Computed values

SnSi3 (P-4m2), In substituting for Sn, 1 in 8 by GGA-PBE (remark: doubtful) → substitutional energy 0.5 eV
O'3-NaNiO₂ (C2/m), (1 0 0) slab, film thickness 7.5 Å by optB88-vdW (remark: doubtful: the average over energy may be far from the value at the Fermi level itself, and can even change the other way) → near-EF spin polarization -56.64 %
Hg₃Zn₂CdS₃Se₃ (P31m), neutral antisite Hg on the Se sublattice, 36-atom cell, chemical potentials of the pure elements by r2SCAN+SOC (remark: doubtful: it includes the strain energy of another functional's geometry) → E_form 2.8 eV
LuNi2B2C (I4/mmm), (100) surface, 8.7 Å film by GGA-PBEsol (remark: doubtful: it includes the strain energy of another functional's geometry) → surface energy γ 2.8 J/m2
SnPtS₂TeSe, 2D sheet by GGA-PBEsol → ionization potential (IP) 5.0 eV
HfSSe (P3m1), 2D sheet, number of layers: 2 by r2SCAN+rVV10 → cleavage energy Ecl 0.3 J/m2
β-RuP4 (P-1), (001) surface, 18.8 Å film by GGA-PBE → mean nearest-neighbour distance 2.228 Å, slab thickness between the outermost nuclei 17.85 Å, shortest interatomic distance 2.174 Å
Li₂VMoO₄ (P-1) by GGA-PBEsol → near-Fermi-level density of states (DOS, window half-width ≈ 0.4 eV) 0.390 states/eV per atom
MgLaAuAl (F-43m), (110) surface, 10.2 Å film by revPBE → near-Fermi-level density of states (DOS, window half-width ≈ 0.2 eV) 0.691 states/eV per atom
Hf3C2N (I4/mmm), (110) surface, 9.1 Å film by GGA-PBEsol → surface energy γ 1.8 J/m2
ordered Cd₀.₅Zn₀.₅S (R3m), (11-20) slab, film thickness 5.9 Å by DFT-LDA → electron affinity χ 4.1 eV
LiTiO₂ (I4₁/amd), Hf-on-Ti substitution, substitution level 1/8 by GGA-PBE → a-axis length 4.109 Å, c-axis length 8.556 Å, mean dopant–neighbour distance over the 6 closest atoms 2.091 Å, change in cell volume per atom 2.546 %
rock-salt PbSe, (0 0 1) slab, film thickness 15.4 Å by r²SCAN → electron affinity χ 3.6 eV [measured: PbSe (Fm-3m): electron affinity = 4.2 eV]
SnBiSbTe4 (R3m), sheet, 2 layers by r2SCAN+rVV10 → cleavage energy Ecl 0.3 J/m2
Cs₄RhCuC₄ (P-3m1), (11-20) slab, film thickness 5.6 Å by GGA-PBEsol → mean nearest-neighbour distance 2.125 Å, slab thickness between the outermost nuclei 3.726 Å, shortest interatomic distance 1.277 Å
VMo3N4 (P-3m1), Ti substituting for V, 1 in 4 by GGA-PBEsol → near-Fermi-level density of states (DOS, window half-width ≈ 0.4 eV) 0.412 states/eV per atom
Cd₂HgSeTe₂ (P3m1) by r²SCAN → hole effective mass (harmonic mean over directions) 0.101 m₀
Ba3Pd6P3SbAs2 (Cm) by LAK (remark: doubtful: it includes the strain energy of another functional's geometry) → BaPd₂PAs–BaPd₂PSb mixing energy (P4mm endmembers as reference) 5.220 meV atom⁻¹
ZnCd₃S₃Se (Cm) by GLLB-SC → CBM effective mass 0.16 m₀
CoCdSb₄ (P2₁/c) by GGA-PBEsol → near-Fermi-level density of states (DOS, window half-width ≈ 0.4 eV) 0.658 states/eV per atom
WTeSe (Pm), 2D sheet, number of layers: 3 by PBE+D3(BJ) (remark: doubtful) → near-Fermi-level density of states (DOS, window half-width ≈ 0.2 eV) 0.172 states/eV per atom
WGeSi (I4mm), Mn-on-W substitution, substitution level 1/9 by GGA-PBE → a-axis length 3.276 Å, c-axis length 8.057 Å, mean dopant–neighbour distance over the 10 closest atoms 2.648 Å, change in cell volume per atom -0.896 %
NbCoPb (F-43m), (1 1 0) slab, film thickness 10.6 Å by GGA-PBE → work function Φ 4.0 eV
InGaO₃ (R-3), (10-11) slab, film thickness 8.6 Å by HSE06@PBE → ionization potential (IP) 7.8 eV